Simulation summary

YV$_{6}$W in P4/nmm | DFT-r2SCAN | heat of formation: 0.03 eV per atom
K$_{2}$Ba$_{2}$SCl$_{4}$ in Cmc2$_{1}$ | DFT-r2SCAN | net spin moment: 0.00 μ_B/atom
TiMn$_{2}$Rh in P4mm | DFT-r2SCAN | density: 7.35 g/cc | ΔE vs. competing phases: 41 meV/atom | E$_{coh}$: 4.56 eV per atom | N(E$_{F}$): 0.67 per eV per atom
NiSnTe$_{3}$ in P-1 | r2SCAN+rVV10 | mean atomic volume: 27.5 Å3/atom
Bi (elemental bismuth) in P6/mmm | r2SCAN+rVV10, harmonic | lowest cell-doubling phonon frequency (r2SCAN, negative if imaginary): -42 cm-1 | wavenumber of the largest imaginary mode at the r²SCAN level (written as negative, 0 if absent): -42 cm-1 | r²SCAN maximum phonon frequency ω$_{max}$: 84 cm-1
BaYCuO3 in Pnma | r2SCAN+rVV10 | mean atomic volume: 16.4 Å3/atom
Hf$_{2}$PNS in P2$_{1}$/m | r2SCAN+rVV10 | mean atomic volume: 17.4 Å3/atom
SrLaCrRuO$_{6}$ in P2$_{1}$ | DFT-HSE06 | calculated lowest direct bandgap: 2.05 eV
HgPt$_{2}$Se$_{3}$ in P-3m1 | DFT-r2SCAN | shear modulus: 23 GPa | elastic modulus (E): 61 GPa
Be$_{2}$CO$_{4}$(101) in I-42d | DFT-r2SCAN | E$_{vac}$ − E$_{VBM}$: 5.55 eV
Cr$_{5}$C$_{2}$Se in P1 | DFT-r2SCAN | mean atomic volume: 12.5 Å3/atom
ScRuIr$_{5}$SnB in Imm2 | DFT-r2SCAN | bulk modulus: 268 GPa
MnFe$_{3}$Al$_{8}$ in P4$_{2}$/mnm | DFT-PBEsol | mean atomic volume: 12.6 Å3/atom
Si$_{3}$N$_{4}$ (trisilicon tetranitride) in Imma | DFT-HSE06 | calculated band-gap energy: 3.41 eV [measured: Si3N4 (amorphous): band gap = 5.0 eV (approximate value)]
NbSiO$_{4}$ in P1 | r2SCAN+rVV10 | net spin moment: 0.00 μ_B/atom
MgO in Fm-3m | r2SCAN0 | calculated lowest direct bandgap: 8.11 eV | density: 3.68 g/cc | ΔE vs. competing phases: -1614 meV/atom [measured: band gap = 7.8 eV (rock-salt, approximate), density = 3.6 g/cm³ (periclase, cubic)]
TiW$_{6}$O$_{2}$N$_{10}$ in C2/m | DFT-HSE06 | bulk modulus calculated with the HSE06 hybrid functional: 286 GPa | G$_{HSE06}$: 200 GPa | HSE06 Young's modulus: 486 GPa | acoustic impedance: 79.6 MRayl
Sc2Ag3Sb3 in Cmcm | r2SCAN+rVV10 | mean atomic volume: 22.4 Å3/atom
Cu$_{2}$Th$_{2}$O$_{7}$ in Fd-3m | r2SCAN+U | density: 8.32 g/cc | ΔE vs. competing phases: 329 meV/atom | N(E$_{F}$): 0.02 per eV per atom
LiMnMoO4F in C2/c | DFT-r2SCAN | density: 3.68 g/cc | ΔE vs. competing phases: 46 meV/atom | E$_{coh}$: 5.20 eV per atom
Li6Ta4Mn5H30 in I-4, (211) surface, no spin | DFT-r2SCAN | surface energy γ: 0.95 J/m²
Co2ZnGe in P-6m2 | DFT-r2SCAN | shear modulus: 74 GPa | elastic modulus (E): 190 GPa
BaRh$_{2}$SiS$_{6}$ in P-1 | DFT-r2SCAN | calculated band-gap energy: 0.80 eV
Co$_{7}$Al$_{6}$ in I4/mmm, double counting: fixed, bands: pbesol, kelvin: 600 | PBEsol+DMFT at 600 K with a fixed double counting | magnetic-ion share of the DMFT DOS at the gap edge where that share is smaller (0 if gapless or if a wide band sets the gap): 0.00 %
Pd$_{3}$Se$_{4}$(210) in Fd-3m | DFT-r2SCAN | surface energy γ: 0.62 J/m²
SrC$_{2}$ (strontium acetylide) in Cmcm | DFT-r2SCAN | density: 4.10 g/cc | E$_{coh}$: 5.66 eV per atom | N(E$_{F}$): 0.123 per eV per atom [measured: SrC2 (I4/mmm): density = 3.26 g/cm³ (X-ray density)]
Bi$_{2}$NiS$_{4}$ in C2/m | r2SCAN+rVV10 | net spin moment: 0.00 μ_B/atom
AlTi3O6 in Pna21 | DFT-r2SCAN | net spin moment: 0.00 μ_B/atom
FeRu in P-6m2, j: 1.0, double counting: fixed, bands: r2scan, kelvin: 600 | r2SCAN+DMFT at 600 K with J = 1 eV and a fixed double counting | magnetic-ion share of the DMFT DOS at the gap edge where that share is smaller (0 if gapless or if a wide band sets the gap): 0.00 %
FeSe in P42/mnm | a test of r2SCAN's magnetic order (no splitting calculated) | mean altermagnetic spin-splitting energy calculated with the HSE06 hybrid functional: 0.000 eV
BaCaPd2O5 in Cmc21 | DFT-r2SCAN | heat of formation: -1.77 eV per atom
CoOF (cobalt(III) oxyfluoride) in P2$_{1}$/m | r2SCAN+U+rVV10 | density: 5.15 g/cc | ΔE vs. competing phases: 250 meV/atom